Calculated properties

We ran r2SCAN+rVV10 on K3ClF2 (Immm, orthorhombic) and found that its hull distance is 38 meV atom⁻¹, its E_coh per atom is 3.68 eV atom⁻¹ and its density is 2.28 g cm⁻³.